First-principles data

Crystal & Space group & Case & observed & Theory & Remark & Result \\
\hline
tetragonal rutile stannic oxide & - & under biaxial strain of -2.25% in the (100) plane, other dimensions fixed & - & rigid-ion Morse (force field) & - & energy relative to the unstrained cell 19.61 meV/atom; mean in-plane stress, positive in tension -12.27 GPa \\
WNi2Si3 & R3m & - & - & PET-OMat-S (machine-learned potential) & - & elastic constant C44 62.36 GPa; Poisson's ratio (Hill average) 0.357; longitudinal speed of sound in a polycrystal 5.503 km/s; transverse speed of sound in a polycrystal 2.595 km/s; elastic Debye temperature 361.2 K \\
RbYIn$_2$I$_6$ & R3, #146 & - & - & r2SCAN-L & - & hole mass (harmonic mean over directions) 0.969 m_e \\
MgLu$_2$B$_6$ & P6/mmm, #191 & P6/mmm ordered phase, 33% dissimilar pairs & - & PBEsol & - & formation energy -0.53 eV/atom \\
Hf3Ti3Ni4Zn2 & I4mm & I4mm order with 44% unlike pairs & - & r²SCAN & - & theoretical band gap 0.00 eV \\
Sr3WO6 & C2/m & - & - & SevenNet-l3i5 (machine-learned potential) & - & shear modulus (Hill average) 39.36 GPa; Young's modulus (Hill average) 104.7 GPa; Poisson's ratio (Hill average) 0.330; longitudinal speed of sound in a polycrystal 5.154 km/s; transverse speed of sound in a polycrystal 2.599 km/s; elastic Debye temperature 348.2 K \\
KHgBr$_3$ & Pm-3m, #221 & - & - & PBEsol & - & volume 33.3 Å³/atom \\
HfSc$_3$Zn$_8$ & P3m1, #156 & - & - & MACE-MPA-0 (machine-learned potential) & - & elastic constant C44 44.63 GPa; Poisson's ratio (Hill average) 0.270; longitudinal speed of sound in a polycrystal 4.588 km/s; transverse speed of sound in a polycrystal 2.577 km/s; elastic Debye temperature 334.2 K \\
HfTa$_2$VO$_8$ & C222, #21 & at 9 GPa & - & PBEsol & - & density of states within about 0.4 eV of the Fermi level 0.295 states/eV per atom; spin polarisation near the Fermi level 73.23 %; largest spin moment on one atom 2.046 μB \\
beta-bismuth trioxide & - & - & Bi2O3 (α (bismite), P21/c): refractive index = 2.42 (at 589 nm) & HSE06 & - & onset of strong absorption (10 per μm) 3.756 eV; reflectance at 589 nm 17.65 %; refractive index at 589 nm 2.449; extinction coefficient at 589 nm 0.000; refractive index at 193 nm 2.324; extinction coefficient at 193 nm 1.493 \\
strontium aluminum niobate (Sr$_2$AlNbO$_6$) & Fm-3m, #225 & +1.5% (001) biaxial strain & - & r²SCAN & doubtful & hole mass (harmonic mean over directions) 1.196 m_e \\
hafnium germanate (HfGeO$_4$) & Cmmm, #65 & under biaxial strain of -3.6% in the (100) plane, other dimensions fixed & - & HSE06 & - & theoretical smallest direct gap 3.677 eV; median energy of the optical transitions 12.91 eV; energy relative to the unstrained cell 60.46 meV/atom; mean in-plane stress, positive in tension -26.94 GPa \\
HfTiSb & P-62m, #189 & - & - & PBEsol & - & theoretical band gap 0.00 eV \\
CuBiO$_2$ & Pma2, #28 & - & - & rev-vdW-DF2 & - & theoretical smallest direct gap 1.120 eV \\
Ag3HgSe2 & R32 & - & - & SevenNet-l3i5 (machine-learned potential) & doubtful: it relaxed to a cell whose proportions differ from the given one's by over 8%; without LO-TO splitting & highest zone-center phonon frequency 141 cm-1 \\
Rb$_2$LiInH$_6$ & Fm-3m, #225 & - & - & MACE-MPA-0 (machine-learned potential) & - & shear modulus (Hill average) 14.21 GPa; Young's modulus (Hill average) 35.79 GPa; Poisson's ratio (Hill average) 0.259; longitudinal speed of sound in a polycrystal 3.624 km/s; transverse speed of sound in a polycrystal 2.066 km/s; elastic Debye temperature 277.8 K \\